We ran r²SCAN on TaNb2MoCo2 in Fmm2 and found that its bare conduction-electron plasma energy E_p is 3.16 eV, its minimum principal-axis bare plasma energy ħω_p,min is 3.00 eV, its lowest plasmon energy ħω_pl is 20.68 eV, its localized surface plasmon resonance quality factor −ε_1/ε_2 at 633 nm is 0.08, its solar absorptance of an opaque sample is 36 % and its luminous transmittance T_lum for a 10 nm thin film is 14 %.
When Ti₂W₃Si₄ in #14 is calculated with r²SCAN, the bare conduction-electron plasma energy E_p is 3.32 eV, the minimum principal-axis bare plasma energy ħω_p,min is 3.15 eV, the lowest plasmon energy ħω_pl is 21.13 eV, the localized surface plasmon resonance quality factor −ε_1/ε_2 at 633 nm is 0.14, the solar absorptance of an opaque sample is 40 % and the luminous transmittance T_lum for a 10 nm thin film is 31 %.
When CaAu₆In in #38 is calculated with r²SCAN, the bare conduction-electron plasma energy E_p is 6.31 eV, the minimum principal-axis bare plasma energy ħω_p,min is 5.56 eV, the localized surface plasmon resonance quality factor −ε_1/ε_2 at 633 nm is 1.9, the solar absorptance of an opaque sample is 21 %, the luminous transmittance T_lum for a 10 nm thin film is 38 % and the hyperbolic window width is 0.00 eV.
When Zr3InN in R-3c is calculated with r²SCAN, the bare conduction-electron plasma energy E_p is 1.86 eV, the minimum principal-axis bare plasma energy ħω_p,min is 1.79 eV, the lowest plasmon energy ħω_pl is 16.41 eV, the solar absorptance of an opaque sample is 46 %, the luminous transmittance T_lum for a 10 nm thin film is 21 % and the hyperbolic window width is 0.00 eV.
We ran r²SCAN on TaCo₂Cu in #123 and found that its bare conduction-electron plasma energy E_p is 2.19 eV, its minimum principal-axis bare plasma energy ħω_p,min is 2.07 eV, its lowest plasmon energy ħω_pl is 17.85 eV, its solar absorptance of an opaque sample is 39 %, its luminous transmittance T_lum for a 10 nm thin film is 11 % and its hyperbolic window width is 0.00 eV.
We ran r²SCAN on LaPdAuSn₂ in #11 and found that its bare conduction-electron plasma energy E_p is 4.92 eV, its minimum principal-axis bare plasma energy ħω_p,min is 4.02 eV, its lowest plasmon energy ħω_pl is 11.78 eV, its localized surface plasmon resonance quality factor −ε_1/ε_2 at 633 nm is 0.13, its solar absorptance of an opaque sample is 42 % and its luminous transmittance T_lum for a 10 nm thin film is 31 %.
We ran r²SCAN on BaPd₂InAl in #129 and found that its bare conduction-electron plasma energy E_p is 4.76 eV, its minimum principal-axis bare plasma energy ħω_p,min is 3.25 eV, its lowest plasmon energy ħω_pl is 10.67 eV, its localized surface plasmon resonance quality factor −ε_1/ε_2 at 633 nm is 1.0, its solar absorptance of an opaque sample is 31 % and its luminous transmittance T_lum for a 10 nm thin film is 41 %.
When LaRhTe in #156 is calculated with r²SCAN, the bare conduction-electron plasma energy E_p is 2.00 eV, the minimum principal-axis bare plasma energy ħω_p,min is 1.78 eV, the lowest plasmon energy ħω_pl is 13.60 eV, the solar absorptance of an opaque sample is 54 %, the luminous transmittance T_lum for a 10 nm thin film is 33 % and the hyperbolic window width is 0.00 eV.
When Sc₂Zn₁₆In in #160 is calculated with r²SCAN, the bare conduction-electron plasma energy E_p is 4.31 eV, the minimum principal-axis bare plasma energy ħω_p,min is 4.16 eV, the lowest plasmon energy ħω_pl is 12.63 eV, the solar absorptance of an opaque sample is 36 %, the luminous transmittance T_lum for a 10 nm thin film is 12 % and the hyperbolic window width is 0.00 eV.
We ran r²SCAN on Zr₅PdBi₃ in #193 and found that its bare conduction-electron plasma energy E_p is 2.88 eV, its minimum principal-axis bare plasma energy ħω_p,min is 1.92 eV, its lowest plasmon energy ħω_pl is 16.39 eV, its solar absorptance of an opaque sample is 46 %, its luminous transmittance T_lum for a 10 nm thin film is 27 % and its hyperbolic window width is 0.00 eV.
When RuPdGaAl in #47 is calculated with r²SCAN, the bare conduction-electron plasma energy E_p is 5.01 eV, the minimum principal-axis bare plasma energy ħω_p,min is 4.86 eV, the lowest plasmon energy ħω_pl is 19.53 eV, the localized surface plasmon resonance quality factor −ε_1/ε_2 at 633 nm is 0.05, the solar absorptance of an opaque sample is 48 % and the luminous transmittance T_lum for a 10 nm thin film is 32 %.
We ran r²SCAN on BaMg3Pt2 in C2/m and found that its bare conduction-electron plasma energy E_p is 3.09 eV, its minimum principal-axis bare plasma energy ħω_p,min is 2.36 eV, its lowest plasmon energy ħω_pl is 8.24 eV, its localized surface plasmon resonance quality factor −ε_1/ε_2 at 633 nm is 0.69, its solar absorptance of an opaque sample is 36 % and its luminous transmittance T_lum for a 10 nm thin film is 35 %.
We ran r²SCAN on ScNb₄C₄ in #87 and found that its bare conduction-electron plasma energy E_p is 3.95 eV, its minimum principal-axis bare plasma energy ħω_p,min is 2.99 eV, its lowest plasmon energy ħω_pl is 9.57 eV, its solar absorptance of an opaque sample is 44 %, its luminous transmittance T_lum for a 10 nm thin film is 22 % and its hyperbolic window width is 0.00 eV.
We ran r²SCAN on Eu₂O₂Te in #139 and found that its bare conduction-electron plasma energy E_p is 2.08 eV, its minimum principal-axis bare plasma energy ħω_p,min is 0.51 eV, its lowest plasmon energy ħω_pl is 1.88 eV, its spectral width of the transmission window above the plasmon is 1.77 eV, its solar absorptance of an opaque sample is 67 % and its luminous transmittance T_lum for a 10 nm thin film is 94 %.
When LaRuRh2B in P4/mmm is calculated with r²SCAN, the bare conduction-electron plasma energy E_p is 4.52 eV, the minimum principal-axis bare plasma energy ħω_p,min is 4.28 eV, the lowest plasmon energy ħω_pl is 13.51 eV, the solar absorptance of an opaque sample is 47 %, the luminous transmittance T_lum for a 10 nm thin film is 21 % and the hyperbolic window width is 0.00 eV.
We ran r²SCAN on Rh₃SbTe in #26 and found that its bare conduction-electron plasma energy E_p is 2.83 eV, its minimum principal-axis bare plasma energy ħω_p,min is 1.89 eV, its lowest plasmon energy ħω_pl is 20.64 eV, its solar absorptance of an opaque sample is 44 %, its luminous transmittance T_lum for a 10 nm thin film is 20 % and its hyperbolic window width is 0.00 eV.